Simulation summary

| Crystal | Space group | Functional | Result |
|---|---|---|---|
| monoclinic Na$_{5}$Hf$_{2}$F$_{13}$ | #12 | DFT (r2SCAN) | stiffness coefficient c$_{11}$ 85.2 GPa; stiffness coefficient c$_{12}$ 28.3 GPa; stiffness coefficient c$_{13}$ 37.3 GPa; stiffness coefficient c$_{22}$ 102 GPa; stiffness coefficient c$_{23}$ 26.5 GPa; stiffness coefficient c$_{33}$ 100 GPa |
| monoclinic Ho$_{8}$Rh$_{5}$C$_{12}$ | #12 | DFT (r2SCAN) | stiffness coefficient c$_{46}$ 8.5 GPa |
| orthorhombic MnFeGe | #62 | DFT (r2SCAN) | stiffness coefficient c$_{11}$ 201 GPa; stiffness coefficient c$_{12}$ 119 GPa; stiffness coefficient c$_{13}$ 67.7 GPa; stiffness coefficient c$_{22}$ 148 GPa; stiffness coefficient c$_{23}$ 91.5 GPa; stiffness coefficient c$_{33}$ 125 GPa |
| monoclinic ordered Ba$_{0.5}$Sr$_{0.5}$CO$_{3}$ | #15 | DFT (r2SCAN) | stiffness coefficient c$_{46}$ 2.7 GPa |